First-principles data

Compound & Symmetry & System & Functional & Remark & Isotropic ²⁹Si hyperfine coupling a [MHz] & Axial ²⁹Si hyperfine coupling b (A∥ = a + 2b) [MHz] \\
\hline
β-silicon nitride & P6_3/m, #176 & V_N–P_Si complex, charge -1, spin 1/2, on the N site with 3 Si at a mean 1.74 Å, about C1 symmetry, nucleus: Si with 4 N at 1.73 to 1.74 Å, 5.03 Å from the atom with the most spin & PBEsol on HSE06 geometries & this charge is never the stable one; the isotropic part lacks core polarization & -54.2 & -2.44 \\
sinoite (disilicon dinitride oxide) & - & Fe_Si defect, charge +1, spin 3/2, about C1 symmetry, nucleus: Si with 1 O at 1.61 Å and 3 N at 1.71 to 1.75 Å, 3.04 Å from the atom with the most spin & PBEsol on HSE06 geometries & the ground state is unsure; the isotropic part lacks core polarization & -6.62 & -1.00 \\
alpha-quartz SiO2 & P3221 & P on O's site, charge +1, spin 1, about C1 symmetry, nucleus: Si with 3 O at 1.59 Å and 1 P at 2.23 Å, 2.23 Å from the atom with the most spin & r2SCAN on HSE06 geometries & the ground state is unsure; the isotropic part lacks core polarization & -9.29 & -1.90 \\
diamond cubic Si & Fd-3m & S on Si's site, charge +1, spin 1/2, about C3v symmetry, nucleus: Si with 3 Si at 2.35 Å and 1 S at 2.45 Å, with the most spin, mean of 3 alike & r2SCAN on HSE06 geometries & the isotropic part lacks core polarization & -39.2 & -12.8 \\
zincblende Si0.5Ge0.5 & F-43m, #216 & Ge_i defect, an ordered alloy, charge +1, spin 1/2, about Cs symmetry, nucleus: Si with 4 Ge at 2.40 to 2.41 Å, 4.62 Å from the atom with the most spin & DD-PBE0 on HSE06 geometries & this charge is never the stable one; the isotropic part lacks core polarization & -68.1 & -2.85 \\
4H-silicon carbide & - & V_Si–C_Si complex, 4H polytype, charge -2, spin 1, on the hexagonal site of Si and the quasi-cubic site of Si, about C1 symmetry, nucleus: Si with 4 C at 1.82 to 1.91 Å, 3.78 Å from the atom with the most spin & HSE06 & the isotropic part lacks core polarization & 14.9 & 0.37 \\